compound & space group & case & method & strain energy per atom [meV atom⁻¹] & uniaxial stress σ (positive in tension) [GPa] \\
\hline
In$_{4}$GaAlN$_{6}$ & Cm & -3.6% uniaxial strain parallel to [100] & PET-MAD-S 1.6 (machine-learned potential) & 11.52 & -7.143 \\